Simulation summary

| Compound | Case | Theory | Length of the I–Si bond in the adsorbed state [Å] | Length of the Si–H bond in the adsorbed state [Å] |
|---|---|---|---|---|
| SiH2I2 adsorbed on (111)-oriented NiSi with Ni/Si termination after predeposition of 2.6 Si atoms/nm² | 1.16 nm² cell | rev-vdW-DF2 | 2.46 | 1.49 |